Simulation summary

Crystal & Space group & Functional & Remark & Result & measured \\
\hline
tetragonal RuCuAl4 & I422 & PET-OMat-S (machine-learned potential) & doubtful: the cell is unstable against strain in DFT & elastic constant C44 41.90 GPa; Poisson's ratio (Hill average) 0.325 & - \\
Mo3InTe3 & P63/m & PET-OMAD-S (machine-learned potential) & - & elastic constant C44 25.19 GPa; Poisson's ratio (Hill average) 0.240; longitudinal speed of sound in a polycrystal 2.998 km/s; transverse speed of sound in a polycrystal 1.753 km/s; elastic Debye temperature 198.7 K & - \\
tetragonal SrZrO3 (strontium zirconium oxide) & P4/mbm & GGA-PBEsol & - & elastic constant C44 90.44 GPa; Poisson's ratio (Hill average) 0.246; longitudinal speed of sound in a polycrystal 7.177 km/s; transverse speed of sound in a polycrystal 4.165 km/s; elastic Debye temperature 573.9 K & SrZrO3 (Pnma): Poisson's ratio = 0.25 \\
tetragonal MgZnO2 & P-4m2 & GGA-PBEsol & - & elastic constant C44 69.91 GPa & - \\
hexagonal MoSiC2 & P63mc & MACE-MPA-0 (machine-learned potential) & - & elastic constant C44 72.66 GPa; Poisson's ratio (Hill average) 0.274; longitudinal speed of sound in a polycrystal 7.353 km/s; transverse speed of sound in a polycrystal 4.101 km/s; elastic Debye temperature 599.8 K & - \\
ZnAl2Se4 & I-4 & PET-OMat-S+D3(BJ) (machine-learned potential) & - & elastic constant C44 40.62 GPa; Poisson's ratio (Hill average) 0.236; longitudinal speed of sound in a polycrystal 4.322 km/s; transverse speed of sound in a polycrystal 2.539 km/s; elastic Debye temperature 292.3 K & - \\
trigonal SnSi2Ge3 & P3m1 & PET-OMAD-S (machine-learned potential) & - & elastic constant C44 29.20 GPa & - \\
rhombohedral TlSbPBr & R3m & PET-OMat-S (machine-learned potential) & - & elastic constant C44 14.54 GPa & - \\
rhombohedral BaPbS2 & R-3m & SevenNet-0 (machine-learned potential) & - & elastic constant C44 28.87 GPa & - \\
tetragonal IrCuAl4 & I422 & SevenNet-0 (machine-learned potential) & - & elastic constant C44 8.43 GPa; Poisson's ratio (Hill average) 0.452; longitudinal speed of sound in a polycrystal 4.353 km/s; transverse speed of sound in a polycrystal 1.291 km/s; elastic Debye temperature 176.3 K & - \\
In5Ga3N8 & P-4 & MACE-MPA-0 (machine-learned potential) & - & elastic constant C44 85.05 GPa; Poisson's ratio (Hill average) 0.300; Vickers hardness (empirical estimate) 8.886 GPa; longitudinal speed of sound in a polycrystal 5.633 km/s; transverse speed of sound in a polycrystal 3.010 km/s; elastic Debye temperature 412.3 K & - \\
rhombohedral BiRuO3 & R3c & GGA-PBEsol & - & elastic constant C44 88.45 GPa; Poisson's ratio (Hill average) 0.350 & - \\
trigonal CaPb3I8 & P-3m1 & PBEsol+D3(BJ) & - & elastic constant C44 16.09 GPa; highest zone-centre vibration of the computed cell 200.1 cm⁻¹; energy of mixing from PbI2 and CaI2 in the P-3m1 structure 0.157 meV/atom; Poisson's ratio (Hill average) 0.312 & - \\
Ga5AlP4As2 & P3m1 & PET-MAD-S 1.6 (machine-learned potential) & - & elastic constant C44 38.59 GPa; Poisson's ratio (Hill average) 0.241; Vickers hardness (empirical estimate) 7.079 GPa & - \\
trigonal AuCuSn2 & P-3m1 & PET-OMat-S (machine-learned potential) & - & elastic constant C44 31.29 GPa & - \\
rhombohedral Ti2NP & R-3m & PET-OMAD-S (machine-learned potential) & - & elastic constant C44 123.3 GPa; Poisson's ratio (Hill average) 0.277; longitudinal speed of sound in a polycrystal 8.139 km/s; transverse speed of sound in a polycrystal 4.517 km/s; elastic Debye temperature 655.3 K & - \\